compound	space group	case	functional	remark	specific surface energy [J m-2]	expt.
(110) CrMo$_2$ surface	I4/mmm	10.9 Å film	WC	doubtful: it includes the strain energy of another functional's geometry	3.04	-
(110) ordered In$_{0.8}$Al$_{0.2}$N surface	C2/m	12.1 Å film	PET-OMat-S (machine-learned potential)	-	1.50	-
(110) Al$_2$CoRu surface	Fm$\bar{3}$m	6.2 Å film	PET-OMat-S (machine-learned potential)	-	2.15	-
(010) orthorhombic PdGe surface	-	8.9 Å film	PBE	doubtful: it includes the strain energy of another functional's geometry	1.13	-
stishovite (SiO2)	P42/mnm	(110) surface, 12.0 Å film	SevenNet-0 (machine-learned potential)	-	1.12	SiO2 (phase not stated): mean surface energy 0.287 J/m²
Hf2V2CN3	C2/m	(010) surface, 4.6 Å film	LDA	doubtful: it includes the strain energy of another functional's geometry	3.25	-
(110) ordered NaBr$_{0.5}$Cl$_{0.5}$ surface	P4/mmm	8.7 Å film	PBE+D3	doubtful: it includes the strain energy of another functional's geometry	0.29	-
HfO2	Pca21	(100) surface, 5.2 Å film	PBE	doubtful: it includes the strain energy of another functional's geometry	1.19	-
(010) GeSc$_2$Se$_2$Te$_2$ surface	Imm2	8.5 Å film	PBEsol	-	0.36	-
(100) Cu2Sb-type AlMnGe surface	-	3.8 Å film	PBE	doubtful: it includes the strain energy of another functional's geometry	1.31	-
ScInGaN3	P3m1	(11-20) surface, 6.3 Å film	PET-OMat-S (machine-learned potential)	-	1.49	-
(100) rutile VO$_2$ surface	P4$_2$/mnm	6.8 Å film	PBEsol	-	0.77	-
(110) SnSeS surface	Imma	10.8 Å film	PET-MAD-S 1.6 (machine-learned potential)	-	0.36	-
Tl6TeO6	R-3	(0001) surface, 11.2 Å film	r2SCAN	doubtful: it includes the strain energy of another functional's geometry	0.22	-
(0001) α-Ga$_2$O$_3$ surface	R$\bar{3}$c	6.7 Å film	PBE	doubtful: it includes the strain energy of another functional's geometry	0.96	-
(11$\bar{2}$0) Al$_2$GaInP$_4$ surface	P3m1	7.8 Å film	PBE	doubtful: it includes the strain energy of another functional's geometry	0.67	-
Ru2Co3Si5	P4/mmm	(110) surface, 8.1 Å film	r2SCAN	doubtful: it includes the strain energy of another functional's geometry	1.11	-
(11$\bar{2}$0) AlB2-type Ga$_2$Ca surface	-	10.8 Å film	PET-OMAD-S (machine-learned potential)	-	0.98	-
(10$\bar{1}$0) ZnMg$_2$ surface	P$\bar{6}$2m	4.6 Å film	PBE	-	0.76	-
Be2GaTi3	P-3m1	(10-10) surface, 11.0 Å film	PBEsol	-	2.28	-
InAl4P3As2	R3m	(11-20) surface, 8.0 Å film	r2SCAN+rVV10	doubtful: it includes the strain energy of another functional's geometry	0.97	-
AgAl3	R-3m	(010) surface, 5.8 Å film	vdW-DF-C09	doubtful: it includes the strain energy of another functional's geometry	1.27	-
(11$\bar{2}$0) BeZrSi surface	P6$_3$/mmc	5.6 Å film	revTPSS	doubtful: it includes the strain energy of another functional's geometry	2.53	-
(11$\bar{2}$0) ordered CdSe$_{0.5}$Te$_{0.5}$ surface	R3m	4.5 Å film	PBE	doubtful: it includes the strain energy of another functional's geometry	0.16	-